Calculated properties

Q: What does r2SCAN+rVV10 with the gap of HSE06, with independent particles give for InSb3O6 (C2)?
A: The k (film, λ = 193 nm) is 1.16 and the Re(ñ) of the film at 193 nm is 2.26.

Task: estimate the r2SCAN result for the (011) surface of ReTcB4 (Pmma).
Answer: specific surface energy 3.23 J/m^2

Q: What does r2SCAN give for MgTe3 (P4_2/mmc)?
A: The density ρ is 4.51 g/cc, the E_compound − E_competing phases is 137 meV/atom, the cohesive energy per atom is 2.53 eV per atom and the D(E_F) is 0.04 per eV per atom.

Task: estimate the r2SCAN result for HfLi2MgN8Y2Zr3 (P3m1).
Answer: volume per atom 11.8 A^3/atom

Task: estimate the r2SCAN result for Na3Sc2Se3 (R-3m).
Answer: enthalpy of formation -1.35 eV per atom

Task: estimate the a learned potential, on a structure that the potential relaxed and DFT didn't result for CaCuZn2 (R-3m).
Answer: MLIP-relaxed volume (no DFT relaxation) 19.89 A^3/atom, MLFF formation energy E_form of the MLFF-optimised structure without DFT re-optimisation -0.148 eV per atom and ΔE_MLIP vs. competing phases (MLIP-relaxed, not DFT-relaxed) 68 meV/atom

Q: What does r2SCAN+rVV10 give for Ca5Te8Y3 (P4/mmm)?
A: The net spin moment is 0.00 μ_B/atom.

Q: What does r2SCAN give for Mo4Nb3 (R-3m)?
A: The enthalpy of formation is -0.13 eV per atom.

Task: estimate the r2SCAN+U result for Nd3Ni2O14Ta3 (C2).
Answer: density ρ 7.76 g/cc and E_compound − E_competing phases 59 meV/atom

Q: What does r2SCAN+rVV10 give for GeSn2Ta5 (I4/mcm)?
A: The volume per atom is 18.4 A^3/atom.

Q: What does r2SCAN give for the (1 0 1) surface plane of BC14NSi16 (Pmm2) (remark: may be polar)?
A: The specific surface energy is 3.56 J/m^2.

Q: What does r2SCAN give for IrMg2O6Tc (R3)?
A: The largest atomic magnetic moment is 1.48 Bohr magnetons, the spontaneous magnetization is 0.22 T, the absolute DOS spin polarization at E_F is 100 % and the energy gain of the FM state over the most stable alternative spin configuration is 12 meV per magnetic atom.

Task: estimate the r2SCAN+rVV10 result for Ba8Bi4O24Pb3Pt (R-3).
Answer: volume per atom 15.7 A^3/atom

Task: estimate the r2SCAN result for AgIrPd2 (P4/mmm) (remark: the magnetic order is undecided).
Answer: net spin moment 0.40 μ_B/atom

Task: estimate the r2SCAN result for the (20-21) surface plane of rhenium monosilicide (P-6m2).
Answer: specific surface energy 2.67 J/m^2

Task: estimate the r2SCAN+U result for K2NiO3 (Cmcm).
Answer: spontaneous magnetization 0.00 T

Task: estimate the r2SCAN+rVV10 result for the (1 0 1) surface plane of Br2ClI3NbTl (P1) (remark: may be polar).
Answer: specific surface energy 0.22 J/m^2

Task: estimate the r2SCAN+rVV10 result for Ag2CsI4Tl (P4/mcc).
Answer: volume per atom 35.6 A^3/atom

Task: estimate the r2SCAN+rVV10 result for the (0 0 1) surface plane of Cd3HgSe4 (P-4m2).
Answer: IP 6.10 eV

Q: What does r2SCAN give for AgBaCuSiTe4 (Cc)?
A: The net spin moment is 0.00 μ_B/atom.

Q: What does strained cells' stresses (r2SCAN) give for Se8S (C2)?
A: The longitudinal elastic constant supplied to AMSET is 23 GPa.

Task: estimate the r2SCAN result for the (023) surface of Zr3TiTa16N24 (C2/m).
Answer: specific surface energy 2.21 J/m^2

Q: What does HSE06 give for copper aluminum disulfide (P4_12_12)?
A: The net spin moment is 0.00 μ_B/atom.

Task: estimate the r2SCAN+rVV10 result for BiCl4Li (I4_1/a).
Answer: density ρ 4.24 g/cc, E_compound − E_competing phases 21 meV/atom and cohesive energy per atom 3.06 eV per atom

Q: What does r2SCAN give for BeP2Sn (Pna2_1)?
A: The enthalpy of formation is -0.29 eV per atom.

Q: What does r2SCAN+U give for SrFeO4 (I41/a)?
A: The volume per atom is 13.8 A^3/atom.

Task: estimate the Boltzmann equation in r2SCAN+U result for F6FeNi2 (Pbcn).
Answer: wave-like tunneling fraction of the lattice thermal conductivity at room temperature from the Boltzmann transport equation with r2SCAN+U 14.00 % and mean phonon Γ/ω at room temperature (r2SCAN+U BTE) 2.20 %

Q: What does r2SCAN give for TaNi2TeSe (Pnma)?
A: The phonon-limited resistivity along the most conductive direction at room temperature is 45.43 μΩ-cm.

Task: estimate the r2SCAN+rVV10 result for tin dioxide (P4_2/mmc).
Answer: net spin moment 0.00 μ_B/atom

Q: What does HSE06 give for Be4CdSe5 (I-4m2)?
A: The computed energy band gap is 3.27 eV.

Task: estimate the PBEsol result for zirconium nitride (P6_3/mmc).
Answer: shear elastic modulus 160 GPa and Young's modulus 399 GPa
Experiment gives ZrN (NaCl type, Fm-3m) a shear modulus of 159 GPa. Experiment gives ZrN (fcc, Fm-3m) a Young's modulus of 510 GPa.

Task: estimate the r2SCAN result for CoFe2Ru (Fm-3m).
Answer: density ρ 9.08 g/cc, E_compound − E_competing phases 55 meV/atom, cohesive energy per atom 5.16 eV per atom and D(E_F) 0.14 per eV per atom